transition-state theory on r2SCAN+rVV10 predicts that the reaction O-H* + HfCl4 → O-HfCl3* + HCl at a full inhibitor layer of 1-hexyne (bound by BuCCH + OH* → C6H9* + H2O; 5.0 per nm²), less one molecule per cell, on amorphous HfO2 with 6.7 OH/nm² (lateral cell area 1.19 nm², under 10 Pa of gas) (remark: not checked against measurements; from a constrained structure, not a true saddle; one patch of a glass that a learned potential made; the true top may be higher; with estimated vibrations) has an Arrhenius activation energy of the surface reaction starting from the adsorbed state at 250 °C of 0.09 eV, a log₁₀ of the Arrhenius prefactor for the surface reaction starting from the adsorbed state, in s⁻¹, at 250 °C of 11.4, a log10 of the rate constant from the adsorbed state in s⁻¹ at 250 °C of 10.5 and a decadic logarithm of the reaction probability per incident molecule at 250 °C of -1.4.